ordered MoSSe0.5Te0.5 in Pm by HSE06+D3(BJ) -> calculated E_g 1.21 eV
LaPd2Al3 in P6/mmm by HLE17 -> density of states within about 0.4 eV of the Fermi energy 0.733 states/eV per atom
orthorhombic platinum monosilicide by DFT-r2SCAN -> density of states within about 0.4 eV of the Fermi energy 0.228 states/eV per atom, polycrystalline shear modulus in the Voigt-Reuss-Hill approximation 76.19 GPa, E_VRH 201.4 GPa, Poisson's ratio ν_H in the Hill approximation 0.322, longitudinal wave speed c_L in a polycrystal 4.856 km s⁻¹, polycrystalline transverse sound velocity 2.490 km s⁻¹
Cu2PS4 in I-42m by DFT-PBEsol -> formation energy from the elements -0.29 eV per atom